At the RPBE-D3//r2SCAN+rVV10 level, benzene adsorbed on dried amorphous SiO2, with strained, exposed Si and 1.4 free OH per nm² (coverage 0.69 per nm², intact) (remark: the same calculation in r2SCAN+rVV10 missed its lab check; one small patch, and a learned potential made the glass; the surface is metastable, as it has a lower form) shows an Ead (negative values indicate attraction to the surface) of -0.68 eV.
At the r2SCAN+rVV10 level, SiCl4/Si(100)-p(2×2), clean surface with buckled dimers (molecular adsorption, coverage 0.85 nm⁻²) (remark: this method missed its lab check; at best metastable, as a reacted form is lower in r2SCAN+rVV10) shows an Ead (negative values indicate attraction to the surface) of -0.42 eV.